DFT results

At the PET-OMat-S (machine-learned potential) level, Si substituting for Ga in GaP (space group P3m1) (under +0.75% of biaxial strain in the (0001) plane, 1 in 18) shows an energy of substitution of 0.72 eV. According to MACE-MPA-0+D3(BJ) (machine-learned potential), Ni replacing Ir (NiIr) in iridium monosilicide (IrSi) (space group P2_13, #198) (site fraction 1/16) has an energy of substitution of 0.41 eV. According to DFT-PBE, O replacing N (ON) (next to 2 Ge and 1 Si) in Ge3Si3N8 (space group P-6, #174) (site fraction 1/16) has an energy of substitution of -0.28 eV. At the AM05 level, Sn replacing Al (SnAl) in Ga3AlAs4 (space group I222, #23) (+0.5% biaxial strain in the (100) plane, 1/4 doping) (remark: doubtful: it includes the strain energy of another functional's geometry) shows an energy of substitution of 1.36 eV. At the DFT (r2SCAN) level, Mn replacing Ni (MnNi) in NiZnAl4 (space group I422, #97) (site fraction 1/4) (remark: doubtful: it includes the strain energy of another functional's geometry) shows an energy of substitution of 1.18 eV. At the DFT-PBEsol level, C replacing P (CP) (site 5 of 6) in In4Ga3P6As (space group Cm, #8) (site fraction 1/12) shows an energy of substitution of 3.11 eV. At the r2SCAN+rVV10 level, Hf substituting for Ta in C15 TaV2 (space group Fd-3m) (1 in 8) (remark: doubtful: it includes the strain energy of another functional's geometry) shows an energy of substitution of 0.65 eV. At the DFT (r2SCAN) level, Mn replacing Co (MnCo) in CoAl3 (space group P4/mmm, #123) (site fraction 1/8) shows an energy of substitution of 0.69 eV. According to DFT-PBEsol, Cl replacing S (ClS) (next to 1 Nb and 2 Ta) in a sheet of Ta3NbS8 (site fraction 1/24) has an energy of substitution of -0.75 eV. At the PET-OMat-S (machine-learned potential) level, Sb replacing Te (SbTe) in WTiS2Te2 (space group P-6m2, #187) (site fraction 1/8) (remark: doubtful: it includes the strain energy of another functional's geometry) shows an energy of substitution of 0.48 eV. According to revTPSS, a Bi substitutional (BiTe) in tellurium-I (site fraction 1/27) (remark: doubtful: it includes the strain energy of another functional's geometry) has an energy of substitution of -0.12 eV. At the MACE-MPA-0 (machine-learned potential) level, W substituting for Nb (site 1 of 2) in TaNbN2 (space group P-6m2) (1 in 12) shows an energy of substitution of 1.86 eV. According to DFT-PBE, Zn replacing Ga (ZnGa) (site 2 of 4) in Ga4B2P5Sb (space group P3m1, #156) (site fraction 1/16) (remark: doubtful) has an energy of substitution of 0.15 eV. At the PET-OMAD-S (machine-learned potential) level, Cu substituting for Mg (11-fold site) in Mg3Au (space group P63/mmc) (under -0.8% of biaxial strain in the (0001) plane, 1 in 24) shows an energy of substitution of 0.23 eV. According to PET-OMat-S (machine-learned potential), In replacing Pd (InPd) (site 1 of 2) in NaPd3 (space group I4/mmm, #139) (site fraction 1/24) has an energy of substitution of -1.42 eV. According to PET-OMAD-S (machine-learned potential), Ga replacing Al (GaAl) (site 2 of 4) in InAl4As4Sb (space group Imm2, #44) (site fraction 1/12) has an energy of substitution of 0.13 eV. According to PET-MAD-S 1.6+D3(BJ) (machine-learned potential), N substituting for S (next to 3 W) in WMoS2Se2 (space group P3m1) (1 in 8) has an energy of substitution of 1.54 eV. At the DFT-PBEsol level, In substituting for V in VSiC2 (space group R3m) (1 in 7) (remark: doubtful) shows an energy of substitution of 1.44 eV. According to PET-OMat-S+D3(BJ) (machine-learned potential), Fe substituting for Mo in WMoS3Se (space group P3m1) (1 in 4) has an energy of substitution of 2.46 eV. According to DFT (r2SCAN), P substituting for As in CuPt-ordered Ga2AsSb (space group R3m) (1 in 7) has an energy of substitution of 0.07 eV. According to DFT-PBEsol, Bi substituting for Ge in WGeSi (space group I4mm) (1 in 9) has an energy of substitution of 3.10 eV. According to DFT (LDA), Mn replacing Cr (MnCr) (next to 1 N) in Nb2Cr2CN (space group P4mm, #99) (site fraction 1/8) (remark: doubtful) has an energy of substitution of 0.08 eV. According to rVV10, Sb replacing Te (SbTe) (next to 3 W) in WHfS2Te2 (space group P3m1, #156) (site fraction 1/8) has an energy of substitution of 0.82 eV. According to DFT-PBE, Ge replacing Ga (GeGa) in β-gallium mononitride (site fraction 1/16) (remark: doubtful: it includes the strain energy of another functional's geometry) has an energy of substitution of 1.60 eV. According to vdW-DF-cx, Sn replacing As (SnAs) in Ga3NPAs (space group P3m1, #156) (site fraction 1/4) (remark: doubtful: it includes the strain energy of another functional's geometry) has an energy of substitution of 1.45 eV. At the PET-OMat-S (machine-learned potential) level, Bi replacing Pb (BiPb) in PbZnS2 (space group R-3m, #166) (-4.5% biaxial strain in the (0001) plane (indexed on the ordered cell), 1 in 8) (remark: doubtful: it includes the strain energy of another functional's geometry) shows an energy of substitution of 0.38 eV. According to DFT-PBE, As replacing S (AsS) in cadmium(II) sulfide (CdS) (space group I-4m2, #119) (-0.5% biaxial strain in the (001) plane, 1/16 doping) has an energy of substitution of 2.28 eV. According to DFT-PBE, Pb replacing Al (PbAl) (3-fold site) in Al2NP (space group P3m1, #156) (site fraction 1/18) has an energy of substitution of 1.85 eV. At the DFT (LDA) level, F substituting for O in Si2N2O (space group Cmc21) (1 in 6) shows an energy of substitution of 4.00 eV. At the SevenNet-0 (machine-learned potential) level, Fe substituting for Ni (next to 8 Al) in MnNi3Al2 (space group P4/mmm) (1 in 12) shows an energy of substitution of 0.27 eV. At the PET-OMAD-S (machine-learned potential) level, As replacing Si (AsSi) in nickel disilicide (NiSi2) (space group Immm, #71) (+2% biaxial strain in the (110) plane, 1/16 doping) shows an energy of substitution of 0.83 eV. According to WC, Te replacing Sb (TeSb) in Li2AgSb (space group Cmcm, #63) (site fraction 1/8) (remark: doubtful: it includes the strain energy of another functional's geometry) has an energy of substitution of -0.41 eV.